Simulation summary

With LAK on r2SCAN geometries, we obtain for an In atom (bonded to 6 O at 2.03 to 2.61 Å) in amorphous ternary oxide containing indium and zinc in a mole ratio of 2 to 1 (quenched structure 8, no defects) (remark: such values missed their lab check, which had only other elements; a learned potential made the glass) a quadrupole coupling C_Q of ¹¹⁵In of -281 MHz.

Calculations on an In atom (bonded to 5 O and 1 H; to 5 O without the defect; 2.33 Å from the defect) at interstitial H (charge -1; as H on metal; nearest metals In at 1.9 Å, In at 1.9 Å, In at 2.3 Å, In at 3.0 Å and Zn at 3.6 Å) in amorphous ternary oxide containing indium and zinc in a mole ratio of 5 to 1 with DFT-r2SCAN (remark: such values missed their lab check, which had only other elements; a learned potential made the glass; usually not the lowest form at this charge) yield a quadrupole coupling C_Q of ¹¹⁵In of -316 MHz and a field-gradient asymmetry η of 0.45.

Calculations on an In atom (bonded to 6 O at 2.11 to 2.27 Å) in amorphous indium gallium zinc oxide with an atomic ratio of In:Ga:Zn = 4:1:1 (quenched structure 5, no defects) with r2SCAN with semicore states (remark: such values missed their lab check, which had only other elements; a learned potential made the glass; the sign means little, as η is near 1) yield a quadrupole coupling C_Q of ¹¹⁵In of 135 MHz.

Calculations on an In atom (bonded to 6 O; 3.03 Å from the defect) at an O vacancy holding one H (charge -1; as H on metal; the missing O was bonded to 1 In and 2 Ga; nearest metals Ga at 1.8 Å, Ga at 2.0 Å, In at 2.4 Å, Ga at 2.8 Å and In at 3.1 Å) in amorphous ternary oxide containing indium and gallium in a mole ratio of 2 to 1 with HSE06 on r2SCAN geometries (remark: such values missed their lab check, which had only other elements; a learned potential made the glass; it may ionize in a larger cell; metals trap two of the electrons, and in HSE06 such forms are almost never as stable as charge +1) yield a quadrupole coupling C_Q of ¹¹⁵In of -160 MHz.

With LAK on r2SCAN geometries, we obtain for an In atom (bonded to 6 O; 2.77 Å from the defect) at interstitial H (charge +1; as a hydroxyl; nearest metals Ga at 2.5 Å, In at 2.6 Å, In at 2.7 Å, In at 2.8 Å and In at 2.8 Å) in amorphous In-Ga-Zn oxide (In:Ga:Zn = 3:2:1) (remark: such values missed their lab check, which had only other elements; a learned potential made the glass) a quadrupole coupling C_Q of ¹¹⁵In of -184 MHz.

With DFT-r2SCAN, we obtain for an In atom (bonded to 5 O; 3.08 Å from the defect) at interstitial H (charge -1; as H on metal; nearest metals In at 1.8 Å, In at 2.0 Å, In at 2.9 Å, In at 3.1 Å and In at 3.1 Å) in am-In2O3 (remark: such values missed their lab check, which had only other elements; a learned potential made the glass; usually not the lowest form at this charge; includes a lasting rearrangement of the glass) a quadrupole coupling C_Q of ¹¹⁵In of 275 MHz and a field-gradient asymmetry η of 0.71.